First-principles data

PRbSe<sub>6</sub> in Pca2<sub>1</sub>, No. 29 / PBE0 / calculated band-gap energy: 3.49 eV
UO in Fm-3m, on the r2SCAN+U structure / mBJ / calculated band-gap energy: 0.00 eV